Q: What does r2SCAN meta-GGA give for the (11-20) surface of ScCuOS [R-3m] (5.4 Å film)?
A: The ionization potential (IP) is 4.32 eV.